Computed values

Formula & Space group & Functional & Result \\
\hline
NiIrRu2 & Pmm2 & DFT (LDA) & electronic DOS in a window of about ±0.2 eV centered on the Fermi energy 1.164 states/eV per atom; mean magnitude of the group velocity on the Fermi surface 3.517 10⁵ m/s \\
NiMo3Ta2 & R-3m & DFT (PBEsol) & (ρλ)_ab 9.012 10⁻¹⁶ Ω m²; ρ_0λ along c 10.45 10⁻¹⁶ Ω m²; Poisson's ratio (Hill) 0.358; longitudinal sound velocity v_l (polycrystalline) 5.252 km s⁻¹; polycrystalline shear wave velocity 2.470 km s⁻¹; elastic-constant Debye temperature T_D 331.6 K \\